DFT results

thorium oxytelluride in P4/nmm, #129 (temperature: 600, bands: hse06) was studied in Boltzmann transport at a constant relaxation time (r2SCAN's bands fitted to HSE06's, with spin-orbit coupling), where its Seebeck coefficient without doping at 600 K equals 22 μV/K.

yttrium aluminum garnet (YAG) was studied in r2SCAN, without spin-orbit coupling, over all directions, where its mean electron mass equals 1.13 electron masses.

Er2CTe in P63/mmc, #194 was studied in Boltzmann equation in r2SCAN+rVV10, where its share of the lattice thermal conductivity that is tunnelling between modes at 300 K by the Boltzmann equation in r2SCAN equals 1.71 % and its mean width of the phonons, as a share of their frequency, at 300 K by the Boltzmann equation in r2SCAN equals 1.76 %.

Cu2CoTeO6 in I212121 was studied in HSE06, where its calculated band gap equals 2.8 eV.

ordered InTe0.5Se0.5 in R3m, #160 was studied in HSEsol, where its calculated band gap equals 0.8 eV.

Within r²SCAN, Zn3WN4 in Pmn21, #31 is found to have a hole mass in the heaviest direction of 1.75 mₑ, a holes' distance to the next band at their edge of 0.51 eV, a holes' least distance to the next band, among the states near their edge of 0.42 eV and a distance from the holes' edge to the other spin's of 0.00 eV.

AgAl3Sb2Te2 in P-4m2 was studied in r²SCAN, where its density equals 4.74 g/cm³, its energy above competing phases equals 15 meV/atom and its cohesive energy equals 3.24 eV/atom.

Within r²SCAN, ThCr2Si2-type LaCo2Si2 in I4/mmm is found to have a chroma C* of 6, a lightness L* of 71.8, a redness a* of -4, a yellowness b* of 4, a least plasma energy over polarisations of 2.36 eV and a ratio of the second-greatest to the greatest of the three principal plasma energies of 0.96.

ZnBe3O4 in I-42m, #121 was studied in r²SCAN, where its lattice thermal conductivity along a at 300 K by the Boltzmann equation in r2SCAN equals 39.14 W/(m K), its lattice thermal conductivity along b at 300 K by the Boltzmann equation in r2SCAN equals 39.14 W/(m K), its lattice thermal conductivity along c at 300 K by the Boltzmann equation in r2SCAN equals 41.07 W/(m K), its free path beyond which half of the heat is carried at 300 K by the Boltzmann equation in r2SCAN equals 141.4 nm, its mean lattice thermal conductivity with one isotope of each element at 300 K by the Boltzmann equation in r2SCAN equals 41.89 W/(m K) and its share of the heat-carrying phonons' scattering that is by four-phonon collisions at 300 K by the Boltzmann equation in r2SCAN equals 3.0 %.

Within r²SCAN, In2AlN3 in P63mc is found to have a shear modulus of 69 GPa and a Young's modulus of 180 GPa.

Within r²SCAN, chalcopyrite cadmium germanium phosphide in I-42d, #122 is found to have a mean linear thermal expansion at 300 K in the full quasi-harmonic approximation by r2SCAN of 6.1 10⁻⁶/K and a share of the positive part of the expansion at 300 K that modes with a negative Grüneisen parameter cancel, by r2SCAN of 4 %. Experimentally, CdGeP2 (I-42d) has a linear thermal expansion coefficient of 3.2 10⁻⁶/K (300 K).

magnesium telluride in F-43m, #216 was studied in r²SCAN, where its share of the positive part of the expansion at 300 K that modes with a negative Grüneisen parameter cancel, by r2SCAN equals 37 % and its mean linear thermal expansion at 300 K in the full quasi-harmonic approximation by r2SCAN equals 6.2 10⁻⁶/K.

the TmPd2Si(211) surface in Pnma, #62 was studied in r²SCAN, where its work function equals 4.1 eV.

Within r²SCAN, the ZnGa2GeN4(010) surface in Pmn21, #31 is found to have a surface energy of 1.8 J/m².

Within r2SCAN+rVV10, Ba7In3O2 in Cmmm, #65 is found to have an energy of formation of -1.3 eV per atom.

Within r2SCAN, for the best-conducting or the mean polarisation, cubic perovskite BaNbO3 in Pm-3m is found to have an energy of the lowest plasmon for the best-conducting or the mean polarisation of 2.12 eV.